* the gas-phase dissociation Mo(CO)4(NMe3)⁺ (rearranged) → Mo(CO)4 + NMe3⁺: ωB97M-V//ωB97X-D3(BJ) (remark: not checked against measurements; far from the other functionals) dissociation energy at 0 K 2.28 eV
* O atom loss from gas-phase SeOBr$_2$⁻ to give SeBr$_2$⁻: ωB97M-V//ωB97X-D3(BJ) (remark: not checked against measurements) dissociation energy at 0 K 3.91 eV
* dissociation of WH$_5$⁻ into WH$_4$ and H⁻ in the gas phase: ωB97M-V//ωB97X-D3(BJ) (remark: not checked against measurements) dissociation energy at 0 K 3.00 eV
* Se-atom loss from Se(CF$_3$)⁻ to give CF$_3$⁻ in the gas phase: ωB97M-V//ωB97X-D3(BJ) (remark: not checked against measurements) dissociation energy at 0 K 3.75 eV
* gas-phase dissociation SiCpH⁻ (rearranged) → SiCp + H⁻: ωB97M-V//ωB97X-D3(BJ) (remark: not checked against measurements) dissociation energy at 0 K 2.80 eV
* gas-phase dissociation Me2S2⁺ → CH3SSCH2⁺ (rearranged) + H, parent molecule: dimethyl disulfide: ωB97M-V//ωB97X-D3(BJ) (remark: not checked against measurements) dissociation energy at 0 K 2.81 eV
* gas-phase dissociation SnCl3(dmae)⁻ → SnCl2(dmae)⁻ + Cl, dmae: 2-dimethylaminoethoxo: ωB97M-V//ωB97X-D3(BJ) (remark: not checked against measurements) dissociation energy at 0 K 2.33 eV
* gas-phase reaction GaF(OH)$_2$⁻ → GaF(OH) + OH⁻: ωB97M-V//ωB97X-D3(BJ) (remark: not checked against measurements) dissociation energy at 0 K 3.48 eV